When the first transition state in the aqueous cleavage of the Sc-O bond of Sc(OH)2(H2O)-OSi(OH)3 (a cluster model of a silicate of Sc) by HF with H3O⁺ (3 further explicit waters, etchant at 1 mol/L, its parts already together, a path on which the metal first binds the new group; at this point: Sc-F forms) is calculated with B3LYP-D4/C-PCM, the scandium–oxygen separation along the bond to the leaving group is 1.948 angstrom, the magnitude of the imaginary vibrational frequency is 106 1/cm, the length of the partially formed Sc-F bond is 2.828 angstrom and the angle between the incoming and leaving groups at the reaction center is 81 degrees.

We ran B3LYP-D4/C-PCM on the third transition state in the aqueous cleavage of the Sc-O bond of Sc(OH)2(H2O)-OSi(OH)3 (a cluster model of a silicate of Sc) by H2O2 (keeping its O-O bond) (3 further explicit waters, etchant at 1 mol/L, a path on which the metal first binds the new group; at this point: 2 H transfers) and found that its scandium–oxygen separation along the bond to the leaving group is 2.211 angstrom and its magnitude of the imaginary vibrational frequency is 1155 1/cm.